crystal; symmetry; system; functional; remark; hole mass (harmonic mean over directions) [m_e]
WTeMo2O12; Cm; -1.5% isotropic strain within the (001) plane; optB88-vdW; doubtful; 1.549